Computed values

Crystal  Space group  System  Method  Result  lab value
Pd3Sb  Fm-3m  compare: mixture  DFT (PBEsol)  volume in PBEsol 15.89 Å³ per atom; formation energy in PBEsol -0.385 eV per atom  -
strontium tantalum oxynitride  P4/mbm  -  r2SCAN meta-GGA  calculated least direct gap 0.97 eV  SrTaO2N (I4/mcm): optical gap 2.1 eV (powder, diffuse reflectance onset)
scheelite-type barium tungsten oxide  I41/a  -  r2SCANh  formation energy -2.86 eV/atom  formation enthalpy -407 kcal/mol (298 K)
NaBiO2  P-3m1  -  r2SCAN meta-GGA  formation energy -1.33 eV/atom  -
Sc4PtBi2  I4/mcm  -  r2SCAN meta-GGA  magnetic moment 0.00 μB/atom  -
CsK3Sn4  Cmcm  -  r2SCAN meta-GGA  calculated least direct gap 0.95 eV  -
Be2MnF6  C2/c  -  r2SCAN+U+rVV10  volume 11.7 Å³/atom  -
GdCoSi3  Pm-3m  -  r2SCAN meta-GGA  magnetic moment 0.00 μB/atom  -
lutetium oxide chloride  R-3m  -  rev-vdW-DF2  density 6.80 g/cm³  -
ThFe2SiC  Cmcm  -  r2SCAN meta-GGA  formation energy -0.41 eV/atom  -
SiP2  P-3m1  -  r2SCAN+rVV10  density 3.31 g/cm³; energy above competing phases 299 meV/atom; cohesive energy 3.84 eV/atom; states at Fermi level 0.39 per eV per atom  -
Rb2LiDyCl6  I4/m  -  r2SCAN+rVV10  density 3.43 g/cm³; energy above competing phases -12 meV/atom  -